{"compound": "MgAl3", "space_group": "Cmmm", "system": "+3% biaxial strain in the (001) plane, other dimensions held", "method": "PBE", "remark": "doubtful", "ΔE vs. the undeformed cell [meV atom⁻¹]": 13.93}
{"compound": "NbMo", "space_group": "Cmmm", "system": "+3% biaxial strain in the (100) plane, other dimensions held", "method": "PET-OMat-S (machine-learned potential)", "ΔE vs. the undeformed cell [meV atom⁻¹]": 42.70, "mean in-plane stress σ_∥ (positive = tensile) [GPa]": 12.62}
{"compound": "CrTiN2", "space_group": "P4/mmm", "system": "-3% uniaxial strain along [001], other dimensions held", "method": "PET-OMat-S (machine-learned potential)", "ΔE vs. the undeformed cell [meV atom⁻¹]": 14.14, "uniaxial stress (tension positive) [GPa]": -17.64}
{"compound": "W3Mo2", "space_group": "Fmmm", "system": "-3% biaxial strain in the (001) plane", "method": "PBEsol", "remark": "doubtful", "ΔE vs. the undeformed cell [meV atom⁻¹]": 50.90}
{"compound": "In2PAs", "space_group": "R3m", "system": "+2.4% biaxial strain in the (11-20) plane", "method": "GFN1-xTB (tight binding)", "ΔE vs. the undeformed cell [meV atom⁻¹]": 8.832, "mean in-plane stress σ_∥ (positive = tensile) [GPa]": 2.203}
{"compound": "NbMoO5", "space_group": "Amm2", "system": "-1.2% biaxial strain in the (001) plane", "method": "PBEsol", "remark": "doubtful", "ΔE vs. the undeformed cell [meV atom⁻¹]": 4.795}
{"compound": "Cd3MnO4", "space_group": "Pm-3m", "system": "-4.5% uniaxial strain along [001]", "method": "PET-OMat-S (machine-learned potential)", "ΔE vs. the undeformed cell [meV atom⁻¹]": 11.52, "uniaxial stress (tension positive) [GPa]": -6.544}
{"compound": "SnSi7", "space_group": "P3m1", "system": "+2% biaxial strain in the (0001) plane", "method": "r2SCAN", "ΔE vs. the undeformed cell [meV atom⁻¹]": 10.62, "mean in-plane stress σ_∥ (positive = tensile) [GPa]": 3.830}
{"compound": "WMo7N8", "space_group": "P3m1", "system": "+1% biaxial strain in the (0001) plane", "method": "MACE-MPA-0 (machine-learned potential)", "ΔE vs. the undeformed cell [meV atom⁻¹]": 3.216, "mean in-plane stress σ_∥ (positive = tensile) [GPa]": 5.034}
{"compound": "Mg3CdO4", "space_group": "Pm-3m", "system": "+2% biaxial strain in the (001) plane", "method": "r2SCAN", "ΔE vs. the undeformed cell [meV atom⁻¹]": 6.730, "mean in-plane stress σ_∥ (positive = tensile) [GPa]": 5.189}
{"compound": "GeSi13", "space_group": "R3m", "system": "-1% biaxial strain in the (0001) plane", "method": "Tersoff (force field)", "ΔE vs. the undeformed cell [meV atom⁻¹]": 2.702, "mean in-plane stress σ_∥ (positive = tensile) [GPa]": -2.168}
{"compound": "IrCoNi2Si4", "space_group": "Pm", "system": "+1.5% biaxial strain in the (001) plane", "method": "MACE-MPA-0 (machine-learned potential)", "ΔE vs. the undeformed cell [meV atom⁻¹]": 4.635, "mean in-plane stress σ_∥ (positive = tensile) [GPa]": 3.820}
{"compound": "TaV2MoO6", "space_group": "R3", "system": "+0.5% uniaxial strain along [0001]", "method": "CHGNet 0.3.0 (machine-learned potential)", "remark": "doubtful: it relaxed to a cell whose proportions differ from the given one's by over 8%", "ΔE vs. the undeformed cell [meV atom⁻¹]": 0.078, "uniaxial stress (tension positive) [GPa]": 0.346}
{"compound": "ilmenite TiFeO3", "space_group": "R-3", "system": "+2.25% shear strain between [1-100] and [0001]", "method": "PET-OMat-S (machine-learned potential)", "ΔE vs. the undeformed cell [meV atom⁻¹]": 0.478, "shear stress [GPa]": 0.672}
{"compound": "GeSi3", "space_group": "P2/m", "system": "+2.4% biaxial strain in the (001) plane, other dimensions held", "method": "GFN1-xTB (tight binding)", "ΔE vs. the undeformed cell [meV atom⁻¹]": 14.35, "mean in-plane stress σ_∥ (positive = tensile) [GPa]": 3.922}
{"compound": "SnGeS2", "space_group": "Cm", "system": "+1.5% biaxial strain in the (001) plane", "method": "LDA", "ΔE vs. the undeformed cell [meV atom⁻¹]": 1.888, "mean in-plane stress σ_∥ (positive = tensile) [GPa]": 1.055}